At the r2SCAN level, a vacancy of Al next to interstitial H in wurtzite AlN in P63mc (charge -1, C1 but nearly Cs symmetry, atom: the defect's H, with 1 N as neighbours) shows an on-site force constant (stiffest axis, with all other atoms held) of 37.2 eV/Å², an on-site force constant (middle axis, with all other atoms held) of 3.59 eV/Å², an on-site force constant (softest axis, with all other atoms held) of 3.00 eV/Å² and a harmonic zero-point energy with H less that with D of 89 meV. At the r2SCAN level, a carbon–sulfur defect pair (C_N–S_N) in c-boron nitride (charge 0, Cs symmetry, atom: the defect's C, with 4 B as neighbours) shows an on-site force constant (stiffest axis, with all other atoms held) of 47.2 eV/Å², an on-site force constant (middle axis, with all other atoms held) of 44.4 eV/Å² and an on-site force constant (softest axis, with all other atoms held) of 43.7 eV/Å².